Calculated properties

Task: estimate the DFT (r2SCAN) result for GaTi6C (space group R-3).
Answer: E_f -0.38 eV per atom

Task: estimate the DFT (r2SCAN) result for TiMgAc2O6 (space group R-3).
Answer: density 8.14 g/cm^3, formation energy with respect to competing phases -58 meV atom⁻¹ and cohesive energy E_c 6.61 eV per atom

Task: estimate the DFT (r2SCAN) result for MgCuCsTe2 (space group I-4m2).
Answer: net magnetization 0.00 μB/atom

Task: estimate the DFT (r2SCAN) result for AuNi2Co3Te2 (space group P3m1).
Answer: cell volume per atom 17.8 Å^3/atom

Q: What does r2SCAN+rVV10 give for the (010) surface of LiRa2PO2N2 (space group Cmc21)?
A: The E_vac − E_VBM (semilocal DFT) is 1.55 eV and the electron affinity (semilocal DFT) is -1.52 eV.

Q: What does HSE06, as a correction to r2SCAN+rVV10 give for a (101)-oriented surface of In4Bi2S9 (space group P21/m)?
A: The ionisation potential at the HSE06 level is 5.64 eV and the electron affinity χ of the lowest-energy surface calculated with HSE06 is 3.11 eV.

Task: estimate the DFT (r2SCAN) result for a (111)-oriented surface of Sn2Zr2Y3Ge (space group Cmcm).
Answer: work function 3.30 eV

Task: estimate the DFT-PBEsol result for a (321)-oriented surface of Ni2RbP4 (space group I4/mmm) (NM calculation).
Answer: work function 3.64 eV

Task: estimate the DFT (r2SCAN) result for Nb3Sb (space group Pm-3n).
Answer: B_0 181 GPa

Q: What does r2SCAN+rVV10 give for GaZnAgS3 (space group Cm)?
A: The cell volume per atom is 20.6 Å^3/atom.

Q: What does r2SCAN, against HSE06's band edges give for a hydrogen interstitial defect in Be4Li4Sb3As (space group I-42m)?
A: The donor ionisation energy (E_C − E_D) is 1.67 eV, the E_A − E_V is 0.04 eV, the ionisation energy of the defect's deepest level with respect to the closer band edge is 0.04 eV and the formation energy of H_i⁺ at the VBM is 1.59 eV.

Task: estimate the DFT (r2SCAN) result for Rh3Ni2 (space group P21/m).
Answer: density 11.01 g/cm^3, formation energy with respect to competing phases 41 meV atom⁻¹, cohesive energy E_c 5.09 eV per atom and density of states at the Fermi level 1.02 per eV per atom